YGa6Al5 (space group Cmmm, #65) / r²SCAN / density: 5.03 g/cm³
BaP4O11 (space group P21/c) / r²SCAN / density: 2.56 g/cm³
Pb5Zr3Ti2O15 (PZT 60/40) (space group R3m, #160) / r²SCAN / density: 7.91 g/cm³
La2Ni4GaSb3 (space group P-4m2) / r²SCAN / density: 8.13 g/cm³
La2Pd3CuAl4 (space group P-4m2, #115) / r²SCAN / density: 6.54 g/cm³
BaAg3Zn (space group P6_3/mmc, #194) / r²SCAN / density: 7.39 g/cm³
CaWO4 (calcium tungstate) (space group Cmc2_1, #36) / r²SCAN / density: 6.20 g/cm³ [expt.: CaWO4 (scheelite, I41/a): density = 6.1 g/cm³ (synthetic)]
Rb2PuCl6 (space group P6_3mc, #186) / r2SCAN+rVV10 / density: 3.91 g/cm³
La8Co3Ni2 (space group C2/m, #12) / r²SCAN / density: 6.28 g/cm³
Sr3Mg8Zn (space group R3m, #160) / r²SCAN / density: 2.49 g/cm³
K2CdZr(C2O4)4·8H2O (space group I-4, #82) / r2SCAN+rVV10 / density: 2.38 g/cm³
Hf2MoFe5B2 (space group P4/mbm) / r²SCAN / density: 10.8 g/cm³
LaZnBi2 (space group I4/mmm, #139) / r2SCAN+rVV10 (remark: elastically unstable) / density: 9.31 g/cm³
NiC4N6 (nickel dicyanamide) (space group P4_2/mnm, #136) / r²SCAN (remark: elastically unstable) / density: 1.96 g/cm³
AcMgH5 (space group Cmcm) / r²SCAN / density: 5.63 g/cm³
MgAg3Ga7 (space group P3m1, #156) / r²SCAN (remark: elastically unstable) / density: 6.97 g/cm³
Sr2FeIrO6 (space group P21/c) / r2SCAN+U / density: 7.08 g/cm³
CePdAl (space group P-62m, #189) / r²SCAN / density: 7.18 g/cm³
K2Na4Fe2O5 (space group P4_2/mnm, #136) / r2SCAN+U / density: 2.86 g/cm³
CuSeF (space group P2/m, #10) / r²SCAN / density: 5.78 g/cm³
BaFe4Sb2O12 (space group I4/m) / r2SCAN+U (remark: elastically unstable) / density: 5.55 g/cm³
NiPdPtCu (space group P4mm, #99) / r²SCAN / density: 13.3 g/cm³
Cr8Ir (space group I4/mmm, #139) / r²SCAN / density: 8.51 g/cm³
LiLa5Te8 (space group I-4, #82) / r2SCAN+rVV10 / density: 6.39 g/cm³